DFT results

Task: estimate the r2SCAN+rVV10 result for a single Cu adatom on α-cristobalite SiO2(101) with 4.9 single silanols per nm² (unreacted with the surface) (remark: this method missed its lab check).
Answer: atomic binding energy to the surface, referenced to the atom in vacuum (positive if bound) 0.68 eV

Task: estimate the r2SCAN on HSE06 geometries result for C_N-B_Si in beta-silicon nitride (charge +1, spin 1/2, on the N site with 3 Si at a mean 1.73 Å, about C1 symmetry, nucleus: Si with 3 N at 1.72 to 1.73 Å and 1 C at 1.88 Å, 1.88 Å from the atom with the most spin).
Answer: Voronoi spin population of the atom 0.004 electrons

Task: estimate the collision-limit rate theory on PW6B95-D3(BJ)//ωB97X-D3(BJ) result for the gas-phase ligand exchange HfCl4 + BH3 → HfHCl3 + BH2Cl (remark: not checked against measurements; no saddle was found, and the real rate may be far lower).
Answer: upper bound on log10(k∞/cm³ molecule⁻¹ s⁻¹) at 100 °C -21.7, upper bound on log10(k∞/cm³ molecule⁻¹ s⁻¹) at 200 °C -18.7, upper bound on log10(k∞/cm³ molecule⁻¹ s⁻¹) at 300 °C -16.8 and upper bound on log10(k∞/cm³ molecule⁻¹ s⁻¹) at 400 °C -15.4

Q: What does DFT (r2SCAN) give for monoclinic (P21/c) ZrO2 with Al on 6.25% of the cation sites, Sc on 6.25% of the cation sites and compensating vacancies on 3.12% of the O sites (stress-free, one quasi-random Zr28Al2Sc2O62 cell)?
A: The ⟨ε^S⟩, static relative permittivity is 20.7, the smallest principal component of the clamped static dielectric tensor is 17.3, the intermediate principal clamped static permittivity ε^S is 20.8 and the largest principal static dielectric constant at fixed strain is 23.9.

Task: estimate the HSE06 on r2SCAN+rVV10 geometries result for zinc-doped cubic rocksalt GaN (18.8% of cation sites) with a compensating nitrogen deficiency of 6.25% of the N sites (zero external stress, random alloy modelled by one Ga₃₉Zn₉N₄₅ SQS) (remark: the same calculation in r2SCAN+rVV10 missed its lab check).
Answer: energy relative to the wurtzite-type (B4) structure 702.3 meV per formula unit

Task: estimate the (RPA+rSE)@PBEsol//r2SCAN+rVV10 result for the reaction HCl(g) → HCl(surface, split or whole) on otherwise bare Y₂O₃(111) slab in the bixbyite structure carrying 9.3 adsorbed HCl per nm² (1.94 nm² surface cell) (remark: not checked against measurements; a rebuilt layer, which a real surface needn't reach; rSE may overbind here).
Answer: avg. reaction energy, zero to current coverage -1.60 eV

Q: What does PBE0-D3(BJ)//ωB97X-D3(BJ) give for the gas-phase dissociative electron attachment e⁻ + GeMeBr2 → GeMeBr + Br⁻ (remark: not checked against measurements)?
A: The 0 K thermochemical threshold energy is -1.06 eV.

Task: estimate the r2SCAN-D4//ωB97X-D3(BJ) result for RhF₆ + SiH₃ → RhF₅ + SiH₃F (abstraction, gas phase) (remark: the same calculation in ωB97M-V missed its lab check on transition metals' reaction enthalpies).
Answer: ΔH of reaction at 298 K -344.5 kJ/mol

Task: estimate the r2SCAN+rVV10 result for the band of the Ge-H stretch of GeH bonded to Ge and two Si (one mode per cell) at the reacting site after the step SbH3(g) → SbH2* + H* (at the two atoms of one dimer (bare Ge and bare Ge)) on otherwise H-covered Si(001)-2×1 (2.4 nm² cell) (remark: the product may have lower forms).
Answer: mean internuclear distance r of the bonds taking part in the stretch 1.541 angstrom and Cartesian harmonic force constant k coupling the two atoms along their bond 15.0 eV/Å²

Task: estimate the DD-PBE0 on HSE06 geometries result for Hᵢ-Sn_Hf in baddeleyite-type hafnium oxide (charge 0, spin 1/2, about C1 symmetry, nucleus: Sn with 6 O at 2.05 to 2.34 Å, part of the defect and with the most spin) (remark: this charge is never the stable one).
Answer: Voronoi spin population of the atom 0.410 electrons

Q: What does scalar-relativistic LDA give for a free pair of neutral titanium and zirconium atoms (lowest electronic state found, relative to the separated-atom limit) (remark: not checked against measurements)?
A: The interatomic potential at 0.6 Å is 857.1 eV, the interatomic potential at 0.7 Å is 511.0 eV, the interatomic potential at 0.8 Å is 302.4 eV, the interatomic potential at 0.9 Å is 180.4 eV, the interatomic potential at 1 Å is 111.3 eV and the interatomic potential at 1.1 Å is 67.78 eV.

Q: What does RPBE//rev-vdW-DF2 give for surface decomposition of SiFI* to SiI* + F* on the Si termination of TiSi₂(111) in the C54 phase (remark: not checked against measurements)?
A: The energy change of the surface reaction, each species adsorbed on its own is 0.17 eV.